monoclinic B6K3Nb2O18Ta [Pc] | DFT-r2SCAN | formation energy: -2.7 eV per atom
rhombohedral MoNaO2 [R-3m] | r2SCAN+U | formation energy: -2.0 eV per atom
monoclinic BaCaMgN4W [P2_1/c] | DFT-r2SCAN | formation energy: -1.1 eV per atom
rhombohedral GeTe [R-3m] | r2SCAN+rVV10 | formation energy: -0.1 eV per atom [experimental value: GeTe (R3m): formation enthalpy = -33.5 kJ/mol]